1. BaIr2Ru [R3m, #160]: HSE06 volume 23.9 Å³/atom
2. CoSnCl5F [P1, #1], 1 GPa: HISS volume 21.0 Å³/atom
3. Zr4AuAlN2 [P-6m2, #187]: MACE-MPA-0 (machine-learned potential) volume 16.6 Å³/atom
4. Ir4Cd4AlB [C2/m, #12]: PET-OMAD-S (machine-learned potential) volume 16.3 Å³/atom